orthorhombic TlCuO (space group Cmcm), keeping the CsCuO lattice by DFT-PBEsol -> mean distance to the nearest neighbour 2.175 Å
Ga (space group Cmce), +2.4% uniaxial strain along [010], other dimensions held by DFT-PBEsol -> mean distance to the nearest neighbour 2.530 Å, shortest distance from Ga to its first shell of neighbours 2.530 Å, longest distance from Ga to its first shell of neighbours 2.787 Å
monoclinic SnSi7 (space group Pm), keeping the GeSi7 lattice by DFT-PBE -> mean distance to the nearest neighbour 2.349 Å, mean distance from the Sn site to its 4 nearest neighbours 2.514 Å
Ga5AlP3As3 (space group Cm), +2% uniaxial strain along [100], other dimensions held by DFT-PBEsol -> mean distance to the nearest neighbour 2.398 Å, shortest distance from Ga to its first shell of neighbours 2.378 Å, longest distance from Ga to its first shell of neighbours 2.471 Å
orthorhombic TiVW (space group Imma), keeping the ZrVW lattice by DFT-PBE -> mean distance to the nearest neighbour 2.800 Å, mean distance from the Ti site to its 16 nearest neighbours 3.147 Å
cubic SrTiO3, keeping the BaTiO3 lattice by DFT-PBEsol -> mean distance to the nearest neighbour 2.151 Å, mean distance from the Sr site to its 12 nearest neighbours 2.809 Å
LaSn3 (space group Pm-3m), on the lattice of LaPb3 by DFT-PBE -> mean distance to the nearest neighbour 3.519 Å, mean distance from the Sn site to its 12 nearest neighbours 3.519 Å
tetragonal CoNiCuAl (space group P4mm), keeping the PtNiCuAl lattice by DFT-PBEsol -> mean distance to the nearest neighbour 2.503 Å, mean distance from the Co site to its 14 nearest neighbours 2.685 Å
tetragonal ReCu (space group P4/mmm), keeping the TaCu lattice by DFT-PBE -> mean distance to the nearest neighbour 2.770 Å, mean distance from the Re site to its 12 nearest neighbours 2.779 Å
Ge3Si5 (space group Cmm2), +1.6% uniaxial strain along [010], other dimensions held by DFT-r2SCAN -> mean distance to the nearest neighbour 2.386 Å, shortest distance from Si to its first shell of neighbours 2.370 Å, longest distance from Si to its first shell of neighbours 2.417 Å
rhombohedral K2ClBr (space group R-3m), +2.25% biaxial strain in (0001), no Poisson relaxation by DFT-PBEsol -> mean distance to the nearest neighbour 3.211 Å, shortest distance from Br to its first shell of neighbours 3.286 Å, longest distance from Br to its first shell of neighbours 3.286 Å
Li4TeSeO8 (space group Amm2), +3% biaxial strain in the (001) plane, other dimensions held by DFT-PBEsol -> mean distance to the nearest neighbour 1.826 Å, shortest distance from Se to its first shell of neighbours 1.669 Å, longest distance from Se to its first shell of neighbours 1.680 Å
tetragonal LuPtCd2 (space group P4/mmm), keeping the LuPtIn2 lattice by DFT-PBEsol -> mean distance to the nearest neighbour 2.992 Å, mean distance from the Cd site to its 12 nearest neighbours 3.062 Å
tetragonal TaVC2 (space group P4/mmm), keeping the TaVN2 lattice by DFT-PBEsol -> mean distance to the nearest neighbour 2.121 Å, mean distance from the C site to its 6 nearest neighbours 2.127 Å
monoclinic MgPdTe4 (space group P21/c), keeping the MgNiTe4 lattice by DFT-PBEsol -> mean distance to the nearest neighbour 2.697 Å, mean distance from the Pd site to its 6 nearest neighbours 2.692 Å
Mg2TlAl (space group F-43m), on the lattice of Mg2TlIn by DFT-r2SCAN -> mean distance to the nearest neighbour 3.183 Å, mean distance from the Al site to its 8 nearest neighbours 3.183 Å
rhombohedral Al2Cu3 (space group R-3m), keeping the Co2Cu3 lattice by DFT-PBEsol -> mean distance to the nearest neighbour 2.448 Å, mean distance from the Al site to its 12 nearest neighbours 2.534 Å
ZrTe2, sheet, +0.5% uniaxial strain along a shortest lattice vector by DFT-PBEsol -> mean distance to the nearest neighbour 2.876 Å, height between the outermost atoms 3.624 Å, shortest distance from Te to its first shell of neighbours 2.876 Å, longest distance from Te to its first shell of neighbours 2.879 Å, transverse strain in the plane -0.112 %
tetragonal ZrTi3Se8 (space group P-4m2), +2% biaxial strain in (100), no Poisson relaxation by DFT-PBEsol -> mean distance to the nearest neighbour 2.523 Å, shortest distance from Ti to its first shell of neighbours 2.486 Å, longest distance from Ti to its first shell of neighbours 2.606 Å
rhombohedral La2MnAlO6 (space group R-3), keeping the La2MnFeO6 lattice by DFT-PBE -> mean distance to the nearest neighbour 2.048 Å, mean distance from the Al site to its 6 nearest neighbours 1.936 Å
LiS4Br, two-dimensional structure by DFT-PBEsol -> mean distance to the nearest neighbour 2.152 Å, height between the outermost atoms 7.107 Å, lattice constant a 3.604 Å, mean distance from the S site to its first shell of neighbours 1.954 Å
orthorhombic HfZr2N3 (space group Cmcm), -3% biaxial strain in (001), no Poisson relaxation by DFT-PBEsol -> mean distance to the nearest neighbour 2.183 Å, shortest distance from N to its first shell of neighbours 2.164 Å, longest distance from N to its first shell of neighbours 2.268 Å
InScSeTe2, sheet by DFT-PBE -> mean distance to the nearest neighbour 2.735 Å, height between the outermost atoms 6.842 Å, lattice constant a 4.129 Å, lattice constant b 7.584 Å, mean distance from the Sc site to its 6 nearest neighbours 2.858 Å
Ta2W3C2N3 (space group P3m1), +1% biaxial strain in the (0001) plane, other dimensions held by DFT-PBEsol -> mean distance to the nearest neighbour 2.199 Å, shortest distance from N to its first shell of neighbours 2.187 Å, longest distance from N to its first shell of neighbours 2.260 Å